compound	space group	method	Θ_D (elastic) [K]
Zn3Ta2O8	Cmce	PBEsol	348.4